Simulation summary

Calculations on *SiBr₃CH₃ → *SiBr₃ + *CH₃ on the Si-terminated (111) facet of C54-TiSi₂ with r²SCAN+rVV10//rev-vdW-DF2 (remark: not checked against measurements) yield a reaction energy with each species adsorbed separately of -0.27 eV.
With r²SCAN+rVV10, we obtain for the etch step (*Cl)3(*O)(*OH)HfCl → the surface without it + HfCl4(g) (HfCl4 leaving; once the site has reacted with 4 HCl) on bare monoclinic HfO2(001) (1.06 nm² cell) (remark: not checked against measurements; it's only for a move to another site; the surface is metastable, as it has a lower form) a reaction energy excluding product desorption of -0.97 eV.
With optB88-vdW//rev-vdW-DF2, we obtain for the reaction CH2CO* → CH2C* + O* on Pt(111) (remark: not checked against measurements) a reaction energy with each species adsorbed separately of 0.77 eV.
Calculations on the Ti(NH₂)I₂*-to-Ti(HI)(NH)I* step over the N/Ti-terminated TiN(100) facet with optB88-vdW//rev-vdW-DF2 (remark: this method puts whole depositions too far uphill) yield a reaction energy with each species adsorbed separately of 2.18 eV.
Calculations on the reaction Si-O + HF → Si-F + H-O of one molecule with one Si-O bond in amorphous phase of Al₂SiO₅ (at one 1.58 Å bond picked for a low transition state, with the attacked Si bonded to 4 O, and the leaving O to 1 Si and 1 Al at an angle of 142° to the bond) with rev-vdW-DF2 on r²SCAN+rVV10 geometries (remark: the same calculation in r2SCAN+rVV10 missed its lab check on reaction energies; a learned potential made the glass; other bonds change too; the search is unsure in glasses with a metal; the attacked bond doesn't fully break) yield a ΔE_rxn (vs. free molecule + empty glass, negative = favourable) of -0.33 eV.
Calculations on the reaction Ru(tmm)* → Ru(CH2C(CH)CH2)* + H* on Al-terminated RuAl(100) (tmm: trimethylenemethane) with rev-vdW-DF2 (remark: this method puts whole depositions too far uphill) yield a reaction energy with each species adsorbed separately of 0.76 eV.
Calculations on *Ti(N(CH₃)₂)2Cl₂ + *Al(CH₃)₂ → *Ti(N(CH₃)₂)2Cl + *Al(CH₃)₂Cl on Al₃Ti(110) (Al-terminated) with RPBE//rev-vdW-DF2 (remark: this method puts whole depositions too far uphill; an adsorbate has partly split) yield a reaction energy with each species adsorbed separately of 0.01 eV.
Calculations on HCl* → Cl* + H* on Al/Rh-terminated RhAl(110) with r²SCAN+rVV10//rev-vdW-DF2 (remark: not checked against measurements) yield a reaction energy with each species adsorbed separately of -1.77 eV.
With HSE06-D3(BJ)//r²SCAN+rVV10, we obtain for the etch step (*Ge)GeF3 + HF(g) → *GeH + GeF4(g) (HF breaking the last Ge-Ge back bond; once the site has reacted with 2 F2) on Ge(100)-(2×1), with one F on each dimer atom (1.28 nm² cell) (remark: not checked against measurements; may include the relief of strain in an etched pit; the by-product is still bonded) an adsorbed product complex energy with respect to the isolated reactants of 0.35 eV and an E_des of the gaseous product of -0.04 eV.
Calculations on the dissociation of adsorbed SiH₂N(CH₃)₂ into adsorbed N(CH₃)₂ and SiH₂ on the Si-terminated CoSi₂(111) surface with r²SCAN+rVV10//rev-vdW-DF2 (remark: not checked against measurements) yield a reaction energy with each species adsorbed separately of 0.21 eV.
With HSE06-D3(BJ)//r²SCAN+rVV10, we obtain for the reaction Ru(dmpd)2 → C14H21Ru* + H* (by C-H scission; Ru(dmpd)2 = bis(2,4-dimethylpentadienyl)ruthenium) on W native oxide, modeled as a-WO₃ with 4.1 OH/nm² (1.46 nm² cell) (remark: not checked against measurements; its electronic state is in doubt; one patch of a glass that a learned potential made) a reaction energy before product desorption, relative to the separated reactants, with the surface annealed of 0.42 eV.
With optB88-vdW//rev-vdW-DF2, we obtain for the reaction Rh(acac)(CO)2* → Rh(CH3C(O)CHC(CH2)O)(CO)2* + H* on Si-terminated MnP-type RhSi(011) (axes b < a < c) (acac: acetylacetonate) (remark: this method puts whole depositions too far uphill) a reaction energy with each species adsorbed separately of -0.18 eV.
With rev-vdW-DF2//r²SCAN+rVV10, we obtain for the reaction SiMe2(nOct)(NMe2) → C12H28NSi* + H* (by C-H scission; SiMe2(nOct)(NMe2) = (dimethylamino)dimethyl(octyl)silane) on bare Ru(0001) (1.57 nm² cell) (remark: not checked against measurements) a reaction energy before product desorption, relative to the separated reactants, with the surface annealed of -2.38 eV.
Calculations on the reaction SiO* → O* + Si* on Si-terminated hexagonal MoSi2(10-11) with r²SCAN+rVV10//rev-vdW-DF2 (remark: not checked against measurements) yield a reaction energy with each species adsorbed separately of -0.40 eV.
Calculations on breakdown of CH₃N(C)CH already adsorbed on tungsten (110) into CH₃NC* and CH* with optB88-vdW//rev-vdW-DF2 (remark: not checked against measurements) yield a reaction energy with each species adsorbed separately of -1.38 eV.
Calculations on the bond-breaking step that turns adsorbed CCHCHCHC into adsorbed CCHCHCC plus hydrogen adatom on Al/Sc-terminated Al₃Sc(111) with r²SCAN+rVV10//rev-vdW-DF2 (remark: not checked against measurements) yield a reaction energy with each species adsorbed separately of 0.37 eV.
Calculations on the reaction [C5H13O2Si]* + Ru(tmm)(CO)3 → [C5H13O2Si]Ru(tmm)(CO)2* + CO (Ru(tmm)(CO)3 = tricarbonyl(trimethylenemethane)ruthenium) at a full inhibitor layer of trimethoxy(propyl)silane (bound by Si(nPr)(OMe)3 + H* → SiC5H13O2* + CH4O; 1.6 per nm²), less one molecule per cell, on amorphous Ta₂O₅ surface bearing 4.7 OH groups per nm² (1.27 nm² cell) with HSE06-D3(BJ)//r²SCAN+rVV10 (remark: not checked against measurements; one patch of a glass that a learned potential made; the slab has a lower form) yield an adsorbed-product state energy with respect to the isolated reactants of 0.65 eV and a reaction energy between isolated reactants and isolated products of 1.00 eV.
Calculations on the reaction Mo((CH3)3CN)(N(CH3)2)2* → Mo(N(CH3)2)2* + (CH3)3CN* on Mo/N-terminated β-Mo2N(001) with optB88-vdW//rev-vdW-DF2 (remark: this method puts whole depositions too far uphill) yield a reaction energy with each species adsorbed separately of -0.07 eV.
Calculations on the etch step (*Ge)2(*GeH)SiH + H(g) → (*Ge)(*GeH)SiH2 + *Ge• (H• breaking the Si-Ge back bond, from the Si side) on Si0.5Ge0.5(100)-(2×1), with one H on each dimer atom (at a site with one Si that starts bonded to H at 1.49, Ge at 2.38, Ge at 2.39 and Ge at 2.45 Å, whose 2.39 Å bond breaks, 1.22 nm² cell) with r²SCAN+rVV10 (remark: not checked against measurements; one random arrangement of the alloy) yield a product energy minus the sum of the isolated reactant energies of -1.20 eV.
With RPBE//rev-vdW-DF2, we obtain for the conversion of adsorbed MoOCl₃ and adsorbed silicon into adsorbed MoOCl₂ and adsorbed SiCl on Mo(110) (remark: this method puts whole depositions too far uphill) a reaction energy with each species adsorbed separately of -0.07 eV.
Calculations on the reaction PH3 → PH2* + H* (opening one of the surface's Si-Si bonds) on Si(110), with one H on each top Si atom (1.25 nm² cell) with optB88-vdW//r²SCAN+rVV10 (remark: not checked against measurements) yield an adsorbed-product state energy with respect to the isolated reactants of 0.14 eV.
With RPBE//rev-vdW-DF2, we obtain for the reaction Ru(Me-amd)(CO)* → Ru(CO)* + Me-amd* on Ru/Si-terminated CsCl-type RuSi(110) (Me-amd: N,N'-dimethylacetamidinate) (remark: this method puts whole depositions too far uphill) a reaction energy with each species adsorbed separately of 0.41 eV.
Calculations on CH₃C(O)CHC(O)CHO* → CH₃C(O)CHC(O)CO* + H* on Cu(111) with r²SCAN+rVV10//rev-vdW-DF2 (remark: not checked against measurements) yield a reaction energy with each species adsorbed separately of 0.54 eV.
Calculations on the reaction Al(CH3)(Cp)* → Al(Cp)* + CH3* on Al-terminated Al3Ta(110) with r²SCAN+rVV10//rev-vdW-DF2 (remark: this method puts whole depositions too far uphill) yield a reaction energy with each species adsorbed separately of 0.35 eV.
With RPBE//rev-vdW-DF2, we obtain for the reaction Rh(hfac)(CO)* → Rh(CO)* + hfac* on Rh(211) (hfac: hexafluoroacetylacetonate) (remark: this method puts whole depositions too far uphill) a reaction energy with each species adsorbed separately of 0.34 eV.
With RPBE//r²SCAN+rVV10, we obtain for the etch step XeF2(g) → F (on 3 Pd) + XeF (on 1 Pd) (XeF2 breaking its Xe-F bond) on clean Pd(111) (1.05 nm² cell) (remark: not checked against measurements; its electronic state is in doubt) a reaction energy with the separated reactants as the zero of energy of -0.63 eV.
Calculations on the etch step HF(g) → F (on 2 Sr) + H (on 1 O) (HF splitting its H-F bond, starting over Sr and O) on tetragonal SrTiO₃(001) (clean, SrO-terminated) (1.21 nm² cell) with r²SCAN+rVV10 (remark: not checked against measurements) yield a reaction energy with the separated reactants as the zero of energy of -2.31 eV.
Calculations on BH₃(a) → BH₂(a) + H(a) on the Ir(111) surface with a preadsorbed fluorine density of 13.6 atoms/nm² (1.03 nm² cell) with rev-vdW-DF2 (remark: not checked against measurements) yield a reaction energy with each species adsorbed separately of -1.10 eV.
Calculations on the reaction TiF2* → TiF* + F* on Si/Ti-terminated Ti5Si3(0001) with optB88-vdW//rev-vdW-DF2 (remark: this method puts whole depositions too far uphill; the program warned about an electronic state) yield a reaction energy with each species adsorbed separately of -0.29 eV.
With r²SCAN+rVV10//rev-vdW-DF2, we obtain for SiCl₂F₂* dissociation to SiCl₂F* + F* on Si-terminated PtSi(011) (cell axes ordered b < a < c) (remark: not checked against measurements) a reaction energy with each species adsorbed separately of -1.41 eV.
With RPBE//rev-vdW-DF2, we obtain for the bond scission of adsorbed SiH₃SiHSiH₃ that gives SiH₃SiH* and SiH₃* on Si-terminated WSi₂(112) with the tetragonal crystal structure (remark: not checked against measurements) a reaction energy with each species adsorbed separately of -0.46 eV.
With rev-vdW-DF2 on r²SCAN+rVV10 geometries, we obtain for the reaction Si-N + H2O → Si-OH + H-N of one molecule with one Si-N bond in amorphous hydrogenated silicon carbonitride (a-SiCN:H) containing 39 at.% hydrogen (Si₃₆N₂₂C₂₈H₅₄ model) (at one 1.77 Å bond picked as typical, with the attacked Si bonded to 1 N and 3 C, and the leaving N to 3 Si at angles of 113° and 119° to the bond) (remark: the same calculation in r2SCAN+rVV10 missed its lab check on reaction energies; the glass is a bond-switching model) a ΔE_rxn (vs. free molecule + empty glass, negative = favourable) of 0.41 eV.